Simulation summary

* MgZn4S3Te2 in R3m, (11-20) surface, 4.0 Å film: DFT (r2SCAN) γ_surf 0.2 J/m2
* YbIr2 in Fd-3m, neutral Ir vacancy (V(Ir)), 24-atom host supercell: DFT (r2SCAN) density of states N(E) averaged over approximately E_F ± 0.4 eV 0.801 states/eV per atom
* Ti4Mo3, (10-11)-cut slab, ~11 Å slab cut parallel to {433} of the cubic parent structure, with Nb occupying the outermost Ti sites: BEEF-vdW density of states N(E) averaged over approximately E_F ± 0.2 eV 1.550 states/eV per atom
* Zr4FeGa in P4/mcc: MACE-MPA-0 (machine-learned potential) (remark: without LO-TO splitting) maximum zone-center phonon frequency (no LO-TO splitting) 241 1/cm
* Pt3Al in P4/mbm, In substituting for Al, 1 in 8: hybrid DFT (HSE06) energy of substitution 1.6 eV
* Sc3HfC2S2(11-20) in P3m1, 5.1 Å slab: HISS work function φ 2.8 eV
* Sr3CoC3PN2 in Pm: hybrid DFT (HSE06) cell volume per atom 19 A^3/atom
* InGa4BP6 in P3m1, neutral P-on-Ga antisite defect (P(Ga)) (site 3 of 4), relative to the pure elements, supercell of 48 atoms: DFT (PBEsol) formation enthalpy 2.5 eV
* Ra2TeH2 in I4/mmm: r2SCAN0 cell volume per atom 29 A^3/atom
* Cs2VBr6 in Fm-3m, vanadium-site Pb (Pb(V)), 1 in every 4 substituted: HLE16 net spin magnetisation per cell 2.997 μB, largest local spin magnetic moment μ_spin 1.919 μB
* Hg2Zn2S3Se in Pm, neutral Hg-on-Zn antisite (next to 2 S and 2 Se), 32-atom cell, from the pure elements: hybrid DFT (HSE06) (remark: doubtful: it includes the strain energy of another functional's geometry) formation enthalpy 1.4 eV
* K2AsHF6 in P1, neutral K vacancy (V(K)) (6-fold site), 30-atom host supercell: DFT (LDA) net spin magnetisation per cell 1 μB, largest local spin magnetic moment μ_spin 0.277 μB
* La2Pt2Au in P4/mbm, neutral interstitial H (H(i)), relative to the pure elements, supercell of 30 atoms: PET-OMat-S (machine-learned potential) formation enthalpy -0.2 eV
* BiTaO4 in P-1: hybrid DFT (HSE06) (remark: doubtful: it includes the strain energy of another functional's geometry) heat of formation -2.2 eV per atom
* HfTiPd4Al2 in P-6m2: rev-vdW-DF2 (remark: doubtful: it includes the strain energy of another functional's geometry) heat of formation -0.8 eV per atom
* β-PtO2 in Pnnm, (100) surface, 11.2 Å film: SevenNet-l3i5 (machine-learned potential) γ_surf 1.3 J/m2